{"compound": "fully strained Si0.5Ge0.5 epilayer on (001)-oriented silicon", "system": "Ge atom (bonded to 1 Si at 2.40 Å and 2 Ge at 2.44 to 2.59 Å; 2.1 Å from the defect's centre; 2.1 Å into the Si0.5Ge0.5 from the interface) at a Si vacancy (charge 0; 0.7 Å into the Si0.5Ge0.5 from the interface) in a stack", "method": "r²SCAN ΔSCF on HSE06 geometries", "remark": "atoms' shifts narrowly missed their lab check; one small model of the interface", "core-level Ge 2p binding-energy shift (relative to the same atom without the defect) [eV]": -0.22}